First-principles data

We ran r2SCAN on MgCu2-type LuAl2 and found that its ωp is 4.31 eV, its root-mean-square Fermi velocity is 4.89 ×10⁵ m/s and its ρ·λ is 14.3 ×10⁻¹⁶ Ω m².
When Ca2Pd4Si3 in Cmce is calculated with r2SCAN, the ωp is 3.93 eV, the root-mean-square Fermi velocity is 4.74 ×10⁵ m/s, the ρ·λ is 16.5 ×10⁻¹⁶ Ω m², the ħω_p,min is 3.81 eV, the Drude plasma energy (maximum over directions) is 4.11 eV and the best-axis ρλ is 15.2 ×10⁻¹⁶ Ω m².
When Ba2Pd4GaSn3 in P-4m2, #115 is calculated with r2SCAN, the ωp is 4.09 eV, the root-mean-square Fermi velocity is 4.80 ×10⁵ m/s, the ρ·λ is 14.9 ×10⁻¹⁶ Ω m², the ħω_p,min is 3.13 eV, the Drude plasma energy (maximum over directions) is 4.49 eV and the best-axis ρλ is 12.1 ×10⁻¹⁶ Ω m².
We ran r²SCAN+rVV10 on Pt2Te3 in R-3c, #167 and found that its ωp is 3.73 eV, its root-mean-square Fermi velocity is 5.60 ×10⁵ m/s, its ρ·λ is 20.7 ×10⁻¹⁶ Ω m², its ħω_p,min is 3.68 eV, its Drude plasma energy (maximum over directions) is 3.75 eV and its best-axis ρλ is 20.2 ×10⁻¹⁶ Ω m².
When Sr4MnRuO8 in P4/mmm, #123 is calculated with r²SCAN+U, the ωp is 2.08 eV, the root-mean-square Fermi velocity is 4.44 ×10⁵ m/s, the ρ·λ is 55.6 ×10⁻¹⁶ Ω m², the ħω_p,min is 0.05 eV, the Drude plasma energy (maximum over directions) is 2.54 eV and the best-axis ρλ is 37.1 ×10⁻¹⁶ Ω m².
When Li6Tl3In in P21/m is calculated with r2SCAN, the ωp is 4.85 eV, the root-mean-square Fermi velocity is 7.57 ×10⁵ m/s, the ρ·λ is 16.8 ×10⁻¹⁶ Ω m², the ħω_p,min is 4.45 eV, the Drude plasma energy (maximum over directions) is 5.27 eV and the best-axis ρλ is 14.7 ×10⁻¹⁶ Ω m².
We ran r2SCAN on Zr8Cu3Ag in P4/mmm, #123 and found that its ωp is 3.24 eV, its root-mean-square Fermi velocity is 3.72 ×10⁵ m/s, its ρ·λ is 19.0 ×10⁻¹⁶ Ω m², its ħω_p,min is 2.77 eV, its Drude plasma energy (maximum over directions) is 3.45 eV and its best-axis ρλ is 15.8 ×10⁻¹⁶ Ω m².
When Fe5Ir in Cmmm, #65 is calculated with r2SCAN, the ωp is 4.77 eV, the root-mean-square Fermi velocity is 4.77 ×10⁵ m/s, the ρ·λ is 13.0 ×10⁻¹⁶ Ω m², the ħω_p,min is 3.92 eV, the Drude plasma energy (maximum over directions) is 5.14 eV and the best-axis ρλ is 11.3 ×10⁻¹⁶ Ω m².